With LAK on r²SCAN geometries, we obtain for a Zn atom (bonded to 5 O; 2.73 Å from the defect) at an O vacancy holding one H (charge +1; as H on metal; the missing O was bonded to 1 In and 2 Ga; nearest metals Ga at 1.9 Å, Ga at 2.1 Å, In at 2.3 Å, Zn at 2.8 Å and Zn at 3.1 Å) in amorphous InGaZnO4 (a-InGaZnO4) (remark: such values missed their lab check; a learned potential made the glass; includes a lasting rearrangement of the glass) a nuclear quadrupole coupling constant C_Q of ⁶⁷Zn of 13.9 MHz.